HgGeBr6, two-dimensional crystal
functional: DFT-PBEsol
ionisation energy: 6.77 eV

HfS2, sheet, +4% uniaxial strain along a shortest lattice vector, other dimensions held
functional: DFT-PBEsol
ionisation energy: 6.34 eV

HfSn3S8, two-dimensional crystal
functional: DFT-PBEsol
ionisation energy: 6.57 eV

platinum diselenide, two-dimensional crystal, +4.8% biaxial strain in its plane
functional: DFT-HSE06
remark: doubtful: the k-points may have missed a band edge, or a crossing of bands
ionisation energy: 6.12 eV

GeP, sheet, -1.2% biaxial strain in its plane
functional: DFT-PBEsol
ionisation energy: 5.56 eV

Sn2NBr, two-dimensional crystal
functional: DFT-r2SCAN
ionisation energy: 5.40 eV

CrGaS2Cl2, two-dimensional crystal
functional: RPBE
remark: doubtful
ionisation energy: 6.43 eV

WMoSeS2Te, two-dimensional crystal
functional: DFT-PBE
remark: doubtful
ionisation energy: 5.78 eV

MoSeTe, sheet
functional: DFT-r2SCAN
remark: doubtful
ionisation energy: 4.96 eV

GeSe, sheet
functional: DFT-PBEsol
ionisation energy: 4.31 eV

SnSb2Te4, two-dimensional crystal, +1.5% biaxial strain in its plane
functional: DFT (LDA)
ionisation energy: 5.04 eV

Hf3ZrSe8, two-dimensional crystal, +6% uniaxial strain along a shortest lattice vector, other dimensions held
functional: HSE03
ionisation energy: 6.13 eV

lead sulfide, two-dimensional crystal
functional: DFT-r2SCAN
ionisation energy: 4.53 eV

CdSeMoO6, two-dimensional crystal, -3% biaxial strain in its plane
functional: DFT (LDA)
ionisation energy: 8.79 eV

In4Se3S, two-dimensional crystal
functional: DFT (LDA)
remark: doubtful
ionisation energy: 6.20 eV

WMoSe4, two-dimensional crystal
functional: DFT-r2SCAN
ionisation energy: 5.22 eV

NiClI, two-dimensional crystal, +2.4% biaxial strain in its plane
functional: rSCAN
remark: doubtful
ionisation energy: 5.53 eV

Ga2SeS, two-dimensional crystal
functional: DFT-PBE
ionisation energy: 5.98 eV

indium monosulfide, two-dimensional crystal, +0.5% biaxial strain in its plane
functional: DFT-PBE
ionisation energy: 5.75 eV

SnZnO2, two-dimensional crystal
functional: DFT-PBE
remark: doubtful
ionisation energy: 6.41 eV

Ge2PBr, two-dimensional crystal, +1% biaxial strain in its plane
functional: DFT (LDA)
ionisation energy: 5.81 eV

molybdenum diselenide, two-dimensional crystal
functional: PBE0@PBE
ionisation energy: 5.79 eV

InTe, sheet, +1% biaxial strain in its plane
functional: HSE03
ionisation energy: 5.68 eV

Ge5SiP6, two-dimensional crystal, +4.8% biaxial strain in its plane
functional: HSE06+D3(BJ)
ionisation energy: 5.99 eV